PBEsol molecular dynamics gives one impact of a neutral 5 eV O atom on fluorinated monoclinic HfO2(-111), with 18.3 F per nm² (incident along the normal, on a line that passes 1.14 Å from F 1.0 Å above the top and 1.30 Å from Hf 0.5 Å below the top, slab at 0 K) (remark: not checked against measurements; one trajectory, not a mean) an O projectile depth at deepest penetration (from the topmost host atom, positive downward) of -0.43 angstrom and a greatest recoil energy of any of the slab's atoms of 0.99 eV.